Crystal & System & Functional & Product-state bond length of the newly formed Zn–P bond [Å] & Product-state bond length of the newly formed C–In bond [Å] \\
\hline
InP (001) (clean, 2x4 mixed-dimer reconstruction) & reaction Zn(CH3)2(g) → ZnCH3* + CH3* (dissociative adsorption; ZnCH3 goes to the P atom and CH3 to the In atom) at the two atoms of one dimer (bare In and bare P), 2.77 nm² simulation cell & r²SCAN+rVV10 & 2.22 & 2.17 \\